Calculated properties

[HSE06 hybrid DFT] ordered PbGe0.4Si0.6 (Imm2): density of electronic states g(E) within roughly 0.2 eV on either side of the Fermi level = 0.328 states/eV per atom